Compound, Symmetry, Method, Result
Cs₂HgU₂Te₆, "C2/m, no. 12", r²SCAN+rVV10, local magnetic moment on U 2.23 μB
ordered LaMg₀.₅Zn₂.₅, "Cmcm, no. 63", r2SCAN meta-GGA, real dielectric function ε1(633 nm) -3.3; imaginary part of the relative permittivity at 633 nm 18
CaAuScTe₃, "Cmcm, no. 63", r²SCAN+rVV10 shifted to the HSE06 gap, refractive index along the a axis at 589 nm 3.78; b-axis refractive index at 589 nm 4.16; refractive index n in the crystallographic c direction at λ = 589 nm 4.93
MgInGa₄, "F4̄3m, no. 216", r2SCAN meta-GGA, colour parameter L* 96; a* coordinate in CIELAB color space 0.00; CIE 1976 b* coordinate 0.00; chroma in the CIE L*a*b* colour space 0.00
Sr₂BiS₄, "Pbam, no. 55", r²SCAN+rVV10, ρλ product along the least favorable axis 52.2 ×10⁻¹⁶ Ω m²
Li₄CoGeO₆, "C2, no. 5", r²SCAN+U, average cobalt spin moment with its induced spin polarisation included 1 μB
C₂₀H₁₈Cr, "P2₁/c, no. 14", r²SCAN+rVV10, net spin moment 0.00 μ_B/atom
Ni13Cu3, Amm2, r2SCAN meta-GGA, formation energy from the elements 0.04 eV/atom
LaMgIr2Ge2, P-3m1, r2SCAN meta-GGA, unscreened free-carrier plasma energy ħω_p 5.22 eV; smallest principal value of unscreened ħω_p 2.82 eV; energy of the lowest plasmon mode 15.52 eV; total solar absorptance of an opaque surface 42 %; visible transmittance T_vis at a film thickness of 10 nm 29 %; energy width ΔE of the hyperbolic window 0.20 eV
CuV₂S₄, "F4̄3m, no. 216", r2SCAN meta-GGA, formation energy from the elements -1.00 eV/atom
Ta₃V(PO₄)₆, "P1, no. 1", r²SCAN+U, energy offset ΔE to the next same-spin valence band 0.00 eV; energy separation between the spin-up and spin-down valence-band maxima 1.97 eV
V₂Cr₃, "I4/mmm, no. 139", r2SCAN meta-GGA, Fermi-level density of states 0.77 per eV per atom
C18H18O, P21, r²SCAN+rVV10, effective hole mass parallel to b 7.8 m₀
LiAgAl, P3m1, r2SCAN meta-GGA, colour parameter L* 78; a* coordinate in CIELAB color space 3; CIE 1976 b* coordinate -7; chroma in the CIE L*a*b* colour space 7
Y₂BiFeO₇, "Imma, no. 74", r²SCAN+U, modulus of rigidity 89.2 GPa; Young's modulus E 228 GPa; ν 0.28; crystal density 6.55 g/cc; K 171 GPa; universal anisotropy 0.10
Zr₂TiC₃, "P3̄m1, no. 164", r2SCAN meta-GGA, main component Vzz of the EFG tensor at Zr 0.41 ×10²¹ V/m²; electric field gradient asymmetry η at the zirconium nucleus 0.00; absolute value of the nuclear quadrupole coupling constant of zirconium 1.72 MHz; highest pure quadrupole resonance frequency of zirconium 0.517 MHz; main component Vzz of the EFG tensor at Ti -0.39 ×10²¹ V/m²; electric field gradient asymmetry η at the titanium nucleus 0.00
V₆RuGe, "Pm3̄, no. 200", r2SCAN meta-GGA, interband part of Im ε(ω) at a photon energy of 3 eV 19; interband part of Im ε(ω) at a photon energy of 5 eV 11
Li₂In₂SiSe₆, "Cc, no. 9", r²SCAN+rVV10, m*h (9° off [101̄]) 1.0 m₀; effective hole mass parallel to b 1.1 m₀; m*h (10° off [101]) 1.9 m₀
TaVCSe2, P3m1, r²SCAN+rVV10, compression modulus 68 GPa
Zr₃MnAl₃Ge₂, "P6̄2m, no. 189", r2SCAN meta-GGA, minimum manganese–aluminum bond distance d_min 2.53 Å; minimum aluminum–germanium bond distance d_min 2.63 Å; minimum zirconium–manganese bond distance d_min 2.68 Å
La₂YCo₉, "R3̄m, no. 166", r2SCAN meta-GGA, "relative change in magnetic moment per unit volumetric strain, (dM/M)/(dV/V) 0.86; K 109 GPa"
BaSrSb, "P4/nmm, no. 129", r²SCAN+rVV10, atomic volume 40.1 Å³ per atom
EuNi₂, "Fd3̄m, no. 227", r2SCAN meta-GGA, formation energy from the elements -0.15 eV/atom
YZr₅N₆, "C2/m, no. 12", r2SCAN meta-GGA, minimum zirconium–nitrogen bond distance d_min 2.27 Å; minimum yttrium–nitrogen bond distance d_min 2.36 Å